Computed values

Crystal	Space group	Method	Free-carrier plasma frequency [eV]	rms Fermi velocity ⟨v_F²⟩^(1/2) [×10⁵ m/s]	Bulk resistivity × electron mean free path [×10⁻¹⁶ Ω m²]	Lowest free-carrier plasma energy [eV]	ħω_p (max) [eV]	Best-axis ρλ [×10⁻¹⁶ Ω m²]
tetragonal Zn<sub>3</sub>WZr<sub>4</sub>	#123	DFT-r2SCAN	3.36	3.70	16.9	2.37	3.75	14.0
rhombohedral Al<sub>9</sub>YCa<sub>2</sub>	#166	DFT-r2SCAN	3.98	5.24	18.0	3.67	4.13	16.9
CuAg2Au9	P4/mmm	DFT-r2SCAN	7.72	12.0	10.3	7.71	7.73	10.3
CoIrBi6	C2/m	r2SCAN+rVV10	0.77	3.58	316	0.76	0.79	300